DFT results

Q: What does rVV10 give for Sn2GeSb6S3Te9 [Cm]?
A: The Ge–neighbour distance averaged over the 3 closest atoms is 2.825 Å and the Sn–neighbour distance averaged over the 3 closest atoms is 3.008 Å.

Q: What does PET-OMat-S (machine-learned potential) give for the (100) surface plane of B11 TiAg (10.1 Å film)?
A: The specific surface energy is 1.53 J/m^2.